With HSE06 on r2SCAN geometries, we obtain for a Zn atom (bonded to 4 O; 2.50 Å from the defect) at interstitial H (charge -1; as a hydroxyl; nearest metals Zn at 2.5 Å, Ga at 2.7 Å, Ga at 2.8 Å, Zn at 2.8 Å and In at 2.9 Å) in amorphous InGaZnO4 (cooled at 3 K/ps) (remark: such values missed their lab check; a learned potential made the glass; metals trap two of the electrons, and in HSE06 such forms are almost never as stable as charge +1) a ⁶⁷Zn quadrupolar coupling constant C_Q of 28.2 MHz.